compound; symmetry; method; energy of formation [eV/atom]; measured
BeCdSn2P4; I-4; r2SCAN+rVV10; -0.2; -
Ca3Fe4V6O24; P-1; DFT (r2SCAN); -2.5; -
AgCrP2Se6; C2; r2SCAN+rVV10; -0.4; -
BaSn2O2(OH)2; P21/m; r2SCAN+rVV10; -1.8; -
HfTi2N3; P-3m1; DFT (r2SCAN); -1.9; -
ScMoO4; P-1; r2SCANh; -2.8; -
GdTl; P4/mmm; DFT (r2SCAN); -0.5; -
Sm3Ir4Si4; Immm; DFT (r2SCAN); -1.1; -
ordered Mg0.75Cd0.25; Pm-3m; r2SCAN+rVV10; 0.0; CdMg3 (P63/mmc): formation enthalpy = -22.6 kJ/mol (298 K)
SrInP; Pnma; DFT (r2SCAN); -0.9; -
Zr4CN; I41md; DFT (r2SCAN); -1.0; -
Sr4FePtO8; Cmmm; DFT (r2SCAN); -2.3; -
wurtzite-derived Mg2SbN3; Cmc21; r2SCAN+rVV10; -0.6; -
MgAu2O4; I41/amd; r2SCAN+U+rVV10; -0.9; -
BaPt3Al5; Cmcm; DFT (r2SCAN); -1.0; -
ordered Ta0.4Nb0.6; Fmmm; DFT (r2SCAN); 0.0; -
PaSc3Ru3; I4mm; DFT (r2SCAN); -0.5; -
Sm3ScO6; R-3; DFT (r2SCAN); -3.8; -
PrAu9Zn3; C2/m; DFT (r2SCAN); -0.4; -
ordered W0.75Mo0.25; Fm-3m; DFT (r2SCAN); 0.0; -
Hf4CuGe4; C2/m; DFT (r2SCAN); -0.6; -
Ti5Si2Sb; I4/mcm; DFT (PBEsol); -0.8; -
Ba2Y2O5; C2/m; DFT (r2SCAN); -3.3; -
ordered Ta0.5Nb0.5O2; C2/m; DFT (r2SCAN); -2.8; -
BGGSe; P1; DFT (r2SCAN); -1.0; -
MnZrO3; R-3; hybrid DFT (HSE06); -2.9; -
Ag24AuP7Te32; P1; r2SCAN+rVV10; 0.0; -
KErW2O8; C2/c; DFT (r2SCAN); -2.8; -
Ti6AlSn; P-6m2; DFT (r2SCAN); -0.3; -
tetragonal magnesium hydride; -; DFT (r2SCAN); -0.3; formation enthalpy = -74.5 kJ/mol (rutile type, 298 K)
AgZn3GaS5; P1; r2SCAN+rVV10; -0.8; -
BiGa32Al15O72; P3; DFT (r2SCAN); -2.4; -